{"compound": "BaPt3Ga4", "space_group": "P4/mmm", "method": "PET-OMAD-S (machine-learned potential)", "lowest zone-center optical phonon frequency (negative if imaginary) [cm-1]": 51.68}
{"compound": "Ga5In3Sb8", "space_group": "P3m1", "method": "MACE-MPA-0 (machine-learned potential)", "lowest zone-center optical phonon frequency (negative if imaginary) [cm-1]": 20.32}
{"compound": "CsRbCa2P2", "space_group": "P4mm", "method": "PBEsol", "lowest zone-center optical phonon frequency (negative if imaginary) [cm-1]": 51.39, "average electronic part of the relative permittivity": 5.846, "direction-averaged lattice contribution to the thermal conductivity at 300 K [W m⁻¹ K⁻¹]": 1.843, "κL perpendicular to c at 300 K [W m⁻¹ K⁻¹]": 2.370, "c-axis lattice thermal conductivity at 300 K [W m⁻¹ K⁻¹]": 0.788, "mean κ_lat of the monoisotopic crystal at T = 300 K [W m⁻¹ K⁻¹]": 1.860}
{"compound": "Sr2Cd3O5", "space_group": "Immm", "system": "on the lattice of Sr2Zn3O5", "method": "r2SCAN", "lowest zone-center optical phonon frequency (negative if imaginary) [cm-1]": -289.5}
{"compound": "ScPt2Sn", "space_group": "P63/mmc", "method": "PBEsol", "lowest zone-center optical phonon frequency (negative if imaginary) [cm-1]": 46.26, "300 K lattice-scattering resistivity in the basal plane [uOhm cm]": 15.71, "phonon-induced electrical resistivity in the c direction at 300 K [uOhm cm]": 50.88, "λep": 0.340, "300 K electron mean free path [nm]": 8.360}
{"compound": "L10 VPt", "system": "+3% (100) biaxial strain", "method": "HSE12s", "lowest zone-center optical phonon frequency (negative if imaginary) [cm-1]": 148.6}
{"compound": "HfSnO4", "space_group": "I41/amd", "method": "WC", "lowest zone-center optical phonon frequency (negative if imaginary) [cm-1]": -46.87}
{"compound": "CaMgS2", "space_group": "P4/mmm", "method": "PBEsol", "lowest zone-center optical phonon frequency (negative if imaginary) [cm-1]": 113.0, "average electronic part of the relative permittivity": 5.548, "direction-averaged lattice contribution to the thermal conductivity at 300 K [W m⁻¹ K⁻¹]": 5.510, "κL perpendicular to c at 300 K [W m⁻¹ K⁻¹]": 5.759, "c-axis lattice thermal conductivity at 300 K [W m⁻¹ K⁻¹]": 5.011, "mean κ_lat of the monoisotopic crystal at T = 300 K [W m⁻¹ K⁻¹]": 5.575}
{"compound": "Mg3CdSSeTe2", "space_group": "Cm", "method": "PET-MAD-S 1.6 (machine-learned potential)", "lowest zone-center optical phonon frequency (negative if imaginary) [cm-1]": 59.78}
{"compound": "V5Mo2", "space_group": "I4/mmm", "system": "lattice parameters set to Ta5Mo2 values", "method": "r2SCAN", "lowest zone-center optical phonon frequency (negative if imaginary) [cm-1]": -53.91}
{"compound": "RbK2LaCl6", "space_group": "R3", "system": "+4.5% uniaxial deformation along [0001]", "method": "PBEsol", "lowest zone-center optical phonon frequency (negative if imaginary) [cm-1]": 49.75, "average electronic part of the relative permittivity": 2.434, "polarization-averaged long-wavelength refractive index": 1.560, "signed birefringence (nε − nω)": 0.001}
{"compound": "MgSbO3", "space_group": "R-3", "system": "on the lattice of MgBiO3", "method": "PBEsol", "lowest zone-center optical phonon frequency (negative if imaginary) [cm-1]": 75.90, "average electronic part of the relative permittivity": 5.955, "polarization-averaged long-wavelength refractive index": 2.440, "signed birefringence (nε − nω)": -0.079}